{"compound": "InGaZnO4 (amorphous)", "system": "O atom (neighbours Ga at 1.85 Å (which has 4 O), Zn at 1.96 Å (4 O), Zn at 2.03 Å (4 O), In at 2.35 Å (6 O)), melt-quench model no. 3, without defects, 1 eV smearing, energy calibration from the experimental ZnO peak position", "method": "LAK with a full core hole on r2SCAN geometries", "remark": "such values missed their lab check; a learned potential made the glass", "O K-edge absorption onset at a cross section of 0.25 Mb [eV]": 532.32, "spectral centroid E_c of the oxygen K-edge absorption in the range 528 to 548 eV [eV]": 538.35, "O K-edge XANES peak energy (peak 1 of 3) [eV]": 534.5, "energy of the 2nd of 3 peaks in the O K-edge XANES [eV]": 537.0, "energy of the 3rd of 3 peaks in the O K-edge XAS spectrum [eV]": 546.5}